Computed values

## Y<sub>2</sub>Ni<sub>8</sub>SiGe in Immm, #71
r2SCAN results
average distance between Ge and its 8 nearest neighbours: 2.413 angstrom

## RuPd<sub>3</sub>Si<sub>2</sub>Ge<sub>2</sub> in Pm, #6
r2SCAN results
average distance between Ge and its 8 nearest neighbours: 2.598 angstrom
average distance between Si and its 8 nearest neighbours: 2.596 angstrom